SrCu<sub>2</sub>O<sub>3</sub> in #65, 600 K by DFT (r2SCAN) => lattice thermal conductivity 4.0 W/(m K), isotopically pure lattice thermal conductivity 4.0 W/(m K), lattice thermal conductivity in 100 nm grains 3.2 W/(m K), lattice thermal diffusivity 1.4 mm²/s, isochoric heat capacity 2.99 MJ/(m³ K), heat capacity weighted anharmonic linewidth percent of frequency 5.4